Within DFT (PBE), Al2GaP2As (space group P3m1, no. 156) (+3% biaxial strain in the (10-10) plane) is found to have a V/N of 22.7 Å3/atom. TaMoCo6 (space group P4/mmm, no. 123) was studied in EAM (force field), where its lowest ω_opt(Γ) (< 0 if imaginary) equals 77.17 cm⁻¹.